Compound & Symmetry & Case & Theory & Remark & Result & measured \\
\hline
LiCu$_3$I$_4$ & Pnma, no. 62 & interstitial hydrogen atom (H$_{\mathrm{i}}$) & the study of a defect (r2SCAN, against HSE06's band edges) & - & defect's formation energy in mid-gap, under the growth that favours it 1.19 eV & - \\
Y$_3$Bi$_5$O$_{12}$ & I2$_1$3, no. 199 & - & r2SCAN+U & - & volume 16.5 Å³/atom & - \\
Ga$_{10}$PdTi$_4$Zn & P4/mmm, No. 123 & - & r2SCAN & - & formation energy -0.44 eV/atom & - \\
Li3B3Te2O12 & Ia-3d & - & r2SCAN & - & density 4.80 g/cm³; cohesive energy 4.96 eV/atom & - \\
Cs$_4$MgSe$_3$ & P$\bar{1}$, no. 2 & - & HSE06 & - & calculated band gap 3.08 eV & - \\
GaAl(BO3)2 & Cc & - & r2SCAN & - & formation energy -2.56 eV/atom & - \\
AgCdBeAlS$_4$ & I$\bar{4}$, no. 82 & - & r2SCAN+rVV10 & - & formation energy -0.94 eV/atom & - \\
Mg$_2$PtCu$_3$ & R$\bar{3}$m, no. 166 & (01$\bar{1}$2) surface plane & r2SCAN & - & surface energy 1.50 J/m2 & - \\
Ca4ScGaAl2O10 & P21/c & (11-4) surface & r2SCAN & - & surface energy 1.44 J/m2 & - \\
Pb$_{11}$In$_6$SnTe$_{12}$I$_6$ & P2, no. 3 & (33$\bar{1}$) surface plane & r2SCAN+rVV10 & - & surface energy 0.32 J/m2 & - \\
NiPtSn2 & P-3m1 & - & r2SCAN & - & volume 18.6 Å³/atom & - \\
NaNd$_3$SiS$_7$ & P6$_3$, no. 173 & (10$\bar{1}$0) surface plane, a different cut & r2SCAN & - & surface energy 0.70 J/m2 & - \\
Be$_3$ReO$_3$N$_2$H & Pm, no. 6 & - & r2SCAN+rVV10 & - & shear modulus 109 GPa; Young's modulus 275 GPa & - \\
WP$_8$O$_{14}$ & R$\bar{3}$m, no. 166 & - & HSE06 & - & calculated least direct gap 3.83 eV; calculated band gap with spin-orbit coupling 3.69 eV & - \\
La$_2$CuAl$_3$ & P6/mmm, no. 191 & (20$\bar{2}$1) surface plane & r2SCAN & - & surface energy 0.95 J/m2 & - \\
Mg2GeSeBrCl3 & P-3m1 & - & HSE06 & - & calculated band gap 2.88 eV & - \\
HgZnSi$_2$As$_4$ & I$\bar{4}$, no. 82 & (102) surface plane & r2SCAN & - & surface energy 0.66 J/m2 & - \\
Be$_2$GeSiAs$_4$ & I$\bar{4}$, no. 82 & (100) surface plane & r2SCAN & - & surface energy 1.06 J/m2 & - \\
NaOH·H$_2$O & Pbca, no. 61 & - & r2SCAN+rVV10 & - & formation energy -1.29 eV/atom & formation enthalpy -732.7 kJ/mol for NaOH(H2O) (298 K) \\
SrSc$_5$As$_5$S & P4/mmm, no. 123 & - & r2SCAN & - & formation energy -1.66 eV/atom & - \\
Mn$_{23}$B$_6$ & Fm$\bar{3}$m, no. 225 & - & r2SCAN & - & volume 11.2 Å³/atom & - \\
Zr$_{16}$TlPbC$_8$Te$_6$ & Amm2, no. 38 & - & r2SCAN & - & formation energy -0.95 eV/atom & - \\
Ti4AlGeSi6 & P-1 & - & r2SCAN & - & bulk modulus 140 GPa & - \\
Zn$_2$Ni$_3$O$_8$ & C2/m, no. 12 & cobalt-for-nickel substitution (Co$_{\mathrm{Ni}}$) & the study of a defect in HSE06 (with r2SCAN's lattice and size correction) & - & defect's donor level by HSE06, below the conduction-band bottom 2.12 eV; defect's acceptor level by HSE06, above the valence-band top 1.31 eV; defect's deepest level by HSE06, from the nearer band edge 1.08 eV & - \\
MgZnAl$_2$O$_5$ & P3m1, no. 156 & - & r2SCAN & - & calculated band gap 3.87 eV & - \\
GaCrSiO5 & Pnnm & (110) surface & r2SCAN & - & surface energy 0.91 J/m2 & - \\
TaB & Pnma & (211) surface & r2SCAN & - & work function 3.95 eV & TaB (Cmcm): work function 2.9 eV \\
GdYGaAlO$_6$ & P$\bar{1}$, no. 2 & - & HSE06 & - & static dielectric constant 18.3 & - \\
TiTa$_6$V$_{12}$WS$_{38}$ & P3, no. 143 & - & HSE06 & - & calculated band gap 0.00 eV & - \\
NdAc$_7$O$_8$Te$_4$ & P2$_1$/m, no. 11 & - & r2SCAN & - & bulk modulus 66 GPa & - \\
FeNi$_2$Te & Cmcm, no. 63 & - & r2SCAN & the magnetic order is undecided & largest atomic moment 3.13 μB; magnetisation 0.72 T; size of the spin polarisation at Fermi level 21 %; lead of parallel spins over the best other order 0.0 meV per magnetic atom & - \\
CaZrBi2 & P-3m1 & - & r2SCAN+rVV10 & - & bulk modulus 54 GPa & - \\